Q: What does r2SCAN+rVV10 give for ScHBrCl (space group P63mc) (at 300 K)?
A: The lattice thermal conductivity κ$_L$ is 9.8 W/m-K, the lattice thermal conductivity κ$_l$ in the absence of isotopic disorder is 10 W/m-K, the polycrystalline lattice thermal conductivity (100 nm grain size) is 6.8 W/m-K, the lattice thermal diffusivity α$_L$ is 5.8 mm²/s, the C$_V$ is 1.69 MJ/(m³ K) and the heat-capacity-weighted anharmonic linewidth (% of frequency) is 1.1.

Task: estimate the r²SCAN result for ordered GaSb$_{0.125}$As$_{0.875}$ (space group F$\bar{4}$3m).
Answer: rms vibrational amplitude of gallium along a single axis at T = 298 K 0.094 angstrom, rms vibrational amplitude of antimony along a single axis at T = 298 K 0.088 angstrom and rms vibrational amplitude of arsenic along a single axis at T = 298 K 0.086 angstrom

Q: What does HSE06 + SOC give for CB electrons in InCl (indium(I) chloride) (space group Cmcm)?
A: The absolute Seebeck coefficient S(T = 900 K) at doping level N = 1e+18 cm⁻³ is -617 μV/K, the absolute Seebeck coefficient S(T = 900 K) at doping level N = 1e+19 cm⁻³ is -419 μV/K, the absolute Seebeck coefficient S(T = 900 K) at doping level N = 1e+20 cm⁻³ is -229 μV/K and the absolute Seebeck coefficient S(T = 900 K) at doping level N = 1e+21 cm⁻³ is -83 μV/K.

Task: estimate the r²SCAN result for tin niobium sulfide (SnNb$_3$S$_6$) (space group P6$_3$/mcm) (remark: without LO-TO splitting).
Answer: highest-frequency Γ mode without LO–TO splitting 400 cm⁻¹

Q: What does r2SCAN + SOC give for alpha-ruthenium tetraphosphide (space group P2$_1$/c) (remark: The undoped crystal's own electrons and holes change the coefficient by 10 μV/K or more up to 10¹⁹ per cm³ at 900 K, and the second set's often at heavier doping and lower temperature too. Those values hang on the gap, and on giving electrons and holes the same relaxation time. r2SCAN usually makes a gap too narrow. HSE06 gives these bands a gap of 1.49 eV)?
A: The σ/τ (undoped, best-conducting axis, 600 K) is 0.0029 ×10¹⁸ per Ω m s, the σ/τ (undoped, best-conducting axis, 900 K) is 0.11 ×10¹⁸ per Ω m s, the undoped electrical conductivity over relaxation time along the second principal axis at 600 K is 0.0024 ×10¹⁸ per Ω m s, the undoped electrical conductivity over relaxation time along the second principal axis at 900 K is 0.092 ×10¹⁸ per Ω m s, the undoped σ/τ along the least conducting axis at 600 K is 0.0015 ×10¹⁸ per Ω m s and the undoped σ/τ along the least conducting axis at 900 K is 0.060 ×10¹⁸ per Ω m s.

Task: estimate the r²SCAN result for magnesium vanadium sulfide (MgV$_4$S$_8$) (space group F$\bar{4}$3m).
Answer: Mg-projected mean phonon frequency 287 cm⁻¹, V-projected mean phonon frequency 227 cm⁻¹ and S-projected mean phonon frequency 260 cm⁻¹

Task: estimate the r²SCAN result for double perovskite Ba$_2$ScSbO$_6$ (T/K = 600).
Answer: frequency at which the normalised accumulated lattice thermal conductivity reaches 50% 71 cm⁻¹ and frequency at which the normalised accumulated lattice thermal conductivity reaches 90% 267 cm⁻¹

Task: estimate the r2SCAN+rVV10 result for silver cadmium indium selenide (AgCdInSe$_3$) (space group Cm) (remark: without LO-TO splitting).
Answer: highest-frequency Γ mode without LO–TO splitting 225 cm⁻¹

Task: estimate the r²SCAN result for L12 MnNi3 (space group Pm-3m).
Answer: mean linear CTE at room temperature 11.3 ×10⁻⁶ K⁻¹, mean coefficient of linear thermal expansion from 300 to 1000 K 12.1 ×10⁻⁶ K⁻¹, α$_L$ (full QHA, 300 K) 12.0 ×10⁻⁶ K⁻¹, electronic contribution to the thermal expansion coefficient 0.1 ×10⁻⁶ K⁻¹, Grüneisen parameter γ at room temperature 1.82 and thermal pressure coefficient γ$_V$ at room temperature 6.2 MPa/K

Q: What does r2SCAN+rVV10 give for α-tin monosulfide?
A: The rms vibrational amplitude of tin along a single axis at T = 298 K is 0.125 angstrom and the rms vibrational amplitude of sulfur along a single axis at T = 298 K is 0.118 angstrom.

Q: What does r²SCAN give for intermetallic WRu$_3$ (space group Pmmn)?
A: The rms vibrational amplitude of tungsten along a single axis at T = 298 K is 0.055 angstrom and the rms vibrational amplitude of ruthenium along a single axis at T = 298 K is 0.053 angstrom.

Task: estimate the r2SCAN+U result for barium cobalt scandium oxide (Ba$_3$CoScO$_6$) (space group R$\bar{3}$c).
Answer: rms vibrational amplitude of barium in the c direction at 298 K 0.077 angstrom, rms displacement of Ba perpendicular to c at 298 K 0.075 angstrom, rms vibrational amplitude of cobalt in the c direction at 298 K 0.057 angstrom, rms displacement of Co perpendicular to c at 298 K 0.061 angstrom, rms vibrational amplitude of scandium in the c direction at 298 K 0.063 angstrom and rms displacement of Sc perpendicular to c at 298 K 0.064 angstrom

Q: What does r2SCAN+U give for lutetium tungsten oxide (LuWO$_4$) (space group P2/c) (T/K = 600)?
A: The κ$_L$ along a is 3.9 W/m-K, the lattice thermal conductivity along the b axis is 2.5 W/m-K and the c-axis lattice thermal conductivity is 3.9 W/m-K.

Q: What does PBEsol + SOC give for barium iridium boride (BaIr$_2$B$_2$) (space group I4/mmm)?
A: The electron-phonon coupling strength is 0.26, the share of the total EPC constant due to the three lowest-frequency phonon branches is 22 %, the superconducting transition temperature is 0.00 K, the T$_c$^aniso is 0.00 K, the renormalized Sommerfeld coefficient γ$_0$(1 + λ$_{ep}$) is 3.4 mJ/(K² mol of formula units) and the electronic density of states N(E$_F$) for both spin directions is 0.23 per eV per atom.

Task: estimate the r²SCAN result for the As 3d core level of Ag3AsS4 (space group Pmn21) (reference: arsenic, in space group 166).
Answer: binding energy with respect to the top of the valence band 42.72 eV, BE shift 1.02 eV, initial-state shift 0.67 eV and screening correction to the initial-state core-level shift 0.35 eV

Task: estimate the r2SCAN+rVV10 and r2SCAN result for MgCdTeSe (space group R3m).
Answer: average LO phonon energy 29 meV

Task: estimate the r2SCAN+U result for barium samarium cobalt oxide (BaSm$_2$CoO$_5$) (space group Immm) (remark: has imaginary modes; without LO-TO splitting).
Answer: highest-frequency Γ mode without LO–TO splitting 741 cm⁻¹

Task: estimate the r2SCAN + SOC result for diamond cubic silicon (remark: The undoped crystal's own electrons and holes change the coefficient by 10 μV/K or more up to 10¹⁹ per cm³ at 900 K, and the second set's often at heavier doping and lower temperature too. Those values hang on the gap, and on giving electrons and holes the same relaxation time. r2SCAN usually makes a gap too narrow. HSE06 gives these bands a gap of 1.13 eV).
Answer: intrinsic electrical conductivity divided by the relaxation time at 600 K 0.0092 ×10¹⁸ per Ω m s and intrinsic electrical conductivity divided by the relaxation time at 900 K 0.20 ×10¹⁸ per Ω m s

Task: estimate the r²SCAN result for Zr$_2$GeSiTe$_2$ (space group P$\bar{4}$m2).
Answer: T$_c$ (μ* = 0.10) 0.00 K and T$_c$ (μ* = 0.16) 0.00 K

Q: What does r2SCAN+U give for hafnium molybdenum oxide (Hf$_2$MoO$_6$) (space group P$\bar{1}$) (T/K = 600)?
A: The median free path of the heat carriers is 29 nm, the v$_{median}$ of heat-carrying phonons is 3.5 km/s and the median relaxation time τ of the heat carriers is 7.6 ps.

Task: estimate the HSE06 + SOC result for hole carriers in 1T-platinum disulfide.
Answer: absolute Seebeck coefficient S(T = 900 K) at doping level N = 1e+18 cm⁻³ 699 μV/K, absolute Seebeck coefficient S(T = 900 K) at doping level N = 1e+19 cm⁻³ 527 μV/K, absolute Seebeck coefficient S(T = 900 K) at doping level N = 1e+20 cm⁻³ 330 μV/K and absolute Seebeck coefficient S(T = 900 K) at doping level N = 1e+21 cm⁻³ 145 μV/K

Q: What does r2SCAN + SOC give for YCu2ScO2Se2 (space group P4mm) (remark: The undoped crystal's own electrons and holes change the coefficient by 10 μV/K or more up to 10¹⁸ per cm³ at 900 K, and the second set's often at heavier doping and lower temperature too. Those values hang on the gap, and on giving electrons and holes the same relaxation time. r2SCAN usually makes a gap too narrow. HSE06 gives these bands a gap of 2.10 eV)?
A: The thermoelectric power of the undoped crystal at 600 K with density-of-states scattering is -228 μV/K and the thermoelectric power of the undoped crystal at 900 K with density-of-states scattering is -333 μV/K.

Task: estimate the r²SCAN result for calcium hafnium oxide (Ca$_2$Hf$_7$O$_{16}$) (space group R$\bar{3}$) (T/K = 300).
Answer: median free path of the heat carriers 39 nm, v$_{median}$ of heat-carrying phonons 3.2 km/s and median relaxation time τ of the heat carriers 9.9 ps

Task: estimate the r²SCAN result for SrEr2O4 (space group Pnma) (at 600 K).
Answer: lattice thermal conductivity κ$_L$ 2.8 W/m-K, lattice thermal conductivity κ$_l$ in the absence of isotopic disorder 2.8 W/m-K, polycrystalline lattice thermal conductivity (100 nm grain size) 2.3 W/m-K, lattice thermal diffusivity α$_L$ 1.0 mm²/s, C$_V$ 2.78 MJ/(m³ K) and heat-capacity-weighted anharmonic linewidth (% of frequency) 5.3